First-principles data

With HSE06, we obtain for Sr2SiO4 in I4/mmm a calculated smallest direct gap of 6.240 eV. Calculations on tetragonal scandium silver oxide (ScAgO) in P4/nmm with PBEsol (remark: without LO-TO splitting) yield a top optical phonon of 585 cm-1.